DFT results

Sn₂Ti₃Hf (space group P3̄m1) / rev-vdW-DF2 (remark: doubtful: the average over energy may be far from the value at the Fermi level itself, and can even change the other way) / mean density of states in a window of roughly ±0.4 eV centred on E_F 0.928 states/eV per atom